Computed values

Compound	Symmetry	Method	Remark	Maximum zone-center phonon frequency (no LO-TO splitting) [1/cm]
MgAs2P2	P21/c	DFT (r2SCAN)	without LO-TO splitting	378